Calculated properties

Crystal; Symmetry; System; Method; Remark; Result; observed
Sn₂Hf; #139; at the lattice parameters of NbSn₂; DFT-PBEsol; -; "(ρλ)_ab 8.976 10⁻¹⁶ Ω m²; ρ × λ parallel to the c axis 8.992 10⁻¹⁶ Ω m²"; -
AlGa₅N₆; #156; -; DFT-r2SCAN; -; "crystallographic density Dx 5.671 g/cc; average nearest-neighbour interatomic distance 1.931 Å; length of lattice vector a 3.165 Å; lattice constant c 15.51 Å; mean N-site bond distance (CN = 4) 1.939 Å"; -
SrCuSn3; I4mm; -; DFT-r2SCAN; -; "density of states within about 0.2 eV of the Fermi energy 0.261 states/eV per atom; direction-averaged Drude plasma frequency 5.100 eV; basal-plane Drude plasma energy ħω_p 6.040 eV; unscreened plasma frequency along c 2.249 eV; direction-averaged ρλ 20.54 10⁻¹⁶ Ω m²; (ρλ)_ab 15.22 10⁻¹⁶ Ω m²"; -
ZrRb₂F₄Cl₂; #12; -; r²SCAN+D3(BJ); -; theoretical direct gap Eg,dir 5.644 eV; -
CuCaO₂; #123; biaxially strained by +3% in the (100) plane; DFT-PBEsol; -; lowest optical phonon frequency at Γ (imaginary shown as negative) -81.92 cm^-1; -
Zr₃TeSe₅; #157; at the lattice parameters of Ti₃TeSe₅; DFT-r2SCAN; -; density of states within about 0.2 eV of the Fermi energy 0.187 states/eV per atom; -
Sb; #123; -; DFT-r2SCAN; -; theoretical band-gap energy 0.00 eV; Sb (amorphous): band gap = 0.1 eV
IrRuLa₄; #65; -; mBEEF; doubtful: it includes the strain energy of another functional's geometry; formation energy from the elements -0.52 eV/atom; -
Ni5AlAs; P4/mmm; -; DFT-PBEsol; -; electron-phonon resistivity at 300 K 11.5 μΩ-cm; -
H₂Br₃; #43; -; DFT (LDA); -; density of states within about 0.2 eV of the Fermi energy 0.510 states/eV per atom; -
ZnMgO₂; #187; uniaxial strain ∥ [11̄00]: +2.4%; DFT-r2SCAN; -; "E_strain 1.916 meV atom⁻¹; uniaxial tensile stress (negative in compression) 2.499 GPa"; -
Cr₃Si; #225; uniaxial strain ∥ [001]: -1.6%; r²SCAN+SOC; doubtful; net magnetic moment μ 0.50 μ_B/atom; -